compound; system; method; remark; result
SiHCH2CHCH2* ⟶ SiCH2CHCH2* + H* at the Si-terminated (011) facet of IrSi (lattice constants b < a < c); -; r2SCAN+rVV10//rev-vdW-DF2; the same calculation in rev-vdW-DF2 missed its lab check; barrier height from the adsorbed reactant to the transition state 0.61 eV
the reaction Rh(C2H4)2(Cp)* → Rh(C2H4)2* + (Cp)* on Al/Rh-terminated RhAl(110); -; optB88-vdW//rev-vdW-DF2; "the same calculation in rev-vdW-DF2 missed its lab check; the saddle is mainly another motion than the bond's breaking"; "barrier height from the adsorbed reactant to the transition state 1.11 eV; saddle-point energy with respect to the gaseous reactant 0.27 eV"
decomposition of an adsorbed C6 chain to adsorbed CCCC and adsorbed C2 on NiAl(110) with mixed Al/Ni termination; chain-C6: a chain of bare carbon atoms; optB88-vdW//rev-vdW-DF2; the same calculation in rev-vdW-DF2 missed its lab check; barrier height from the adsorbed reactant to the transition state 1.17 eV
the reaction AlH(Me-amd)* → Al(Me-amd)* + H* on Al/Ir-terminated IrAl(110); Me-amd: N,N'-dimethylacetamidinate; optB88-vdW//rev-vdW-DF2; "the same calculation in rev-vdW-DF2 missed its lab check; a bond is so stretched that an adsorbate may be little more than its pieces"; barrier height from the adsorbed reactant to the transition state 0.22 eV
*CH2C(C)C(C)CH2O → *CH2C(C)C(C)CHO + *H over Ru(0001); -; rev-vdW-DF2; this method missed its lab check; barrier height from the adsorbed reactant to the transition state 0.91 eV
the reaction SiH3I* → SiH2I* + H* on Si-terminated TiSi(210) (axes b < c < a); -; r2SCAN+rVV10//rev-vdW-DF2; "the same calculation in rev-vdW-DF2 missed its lab check; it probably has a faster way to split"; "barrier height from the adsorbed reactant to the transition state 0.22 eV; saddle-point energy with respect to the gaseous reactant -1.60 eV"
*CH2CHO → *CH2CO + *H over Ir(111); -; optB88-vdW//rev-vdW-DF2; the same calculation in rev-vdW-DF2 missed its lab check; barrier height from the adsorbed reactant to the transition state 0.24 eV
reaction Mo(PhEt)2* → Mo(cyclo[C(CHCH3)CHCHCHCHCH])(PhEt)* + H* on Mo(110) precovered with 4.6 NH per nm²; 1.75 nm² cell, PhEt: ethylbenzene; optB88-vdW//rev-vdW-DF2; the same calculation in rev-vdW-DF2 missed its lab check on clean surfaces' barriers; "barrier height from the adsorbed reactant to the transition state 0.25 eV; transition-state energy relative to that on the clean surface, both referenced to the gas phase 0.80 eV"
*CH2NH → *CH2N + *H over Ni(111); -; optB88-vdW//rev-vdW-DF2; the same calculation in rev-vdW-DF2 missed its lab check; "barrier height from the adsorbed reactant to the transition state 0.68 eV; saddle-point energy with respect to the gaseous reactant -0.55 eV"
the reaction Ru(acac)2* → Ru(acac)* + acac* on Al-terminated RuAl(100); acac: acetylacetonate; optB88-vdW//rev-vdW-DF2; the same calculation in rev-vdW-DF2 missed its lab check; barrier height from the adsorbed reactant to the transition state 0.88 eV
reaction Ru(C6H6)(chd)* → Ru(cyclo[CCHCHCHCHCH])(chd)* + H* on Ru/Si-terminated CsCl-type RuSi(110); chd: 1,3-cyclohexadiene; RPBE//rev-vdW-DF2; "the barrier may be too low, as DFT didn't follow the whole path; the reactant is unbound in this method, so this means little"; barrier height from the adsorbed reactant to the transition state 0.73 eV
surface reaction SiCl4_ad → SiCl3_ad + Cl_ad on Si-precovered, Si-terminated C54-TiSi2(111) (8.8 Si_ad nm⁻²); 1.36 nm² cell; r2SCAN+rVV10//rev-vdW-DF2; "the same calculation in rev-vdW-DF2 missed its lab check on clean surfaces' barriers; DFT didn't follow the whole path"; "barrier height from the adsorbed reactant to the transition state 0.76 eV; E_a of the reverse step, with the products adsorbed apart as the reference 1.45 eV; saddle-point energy with respect to the gaseous reactant 0.38 eV"
reaction Mo((CH3)3CNH)((CH3)3CN)(NH)* → Mo((CH3)3CN)(NH)* + (CH3)3CNH* on Mo/N-terminated β-Mo2N(001); -; r2SCAN+rVV10//rev-vdW-DF2; "the same calculation in rev-vdW-DF2 missed its lab check; the program warned about an electronic state"; barrier height from the adsorbed reactant to the transition state 0.50 eV
*RhO2 → *RhO + *O over Rh(111); -; rev-vdW-DF2; this method missed its lab check; barrier height from the adsorbed reactant to the transition state 0.24 eV
Ta(CH3)3Cl2* dissociation to Ta(CH2)(CH3)2Cl2* + H* over ε-TaN(10-11) with N termination; -; rev-vdW-DF2; "this method missed its lab check; it probably has a faster way to split"; "barrier height from the adsorbed reactant to the transition state 0.42 eV; saddle-point energy with respect to the gaseous reactant -3.04 eV"
CH2CC(ads) → CHCC(ads) + H(ads) on Ni-terminated δ-Ni2Si(100) (axes b < a < c); -; optB88-vdW//rev-vdW-DF2; the same calculation in rev-vdW-DF2 missed its lab check; barrier height from the adsorbed reactant to the transition state 1.01 eV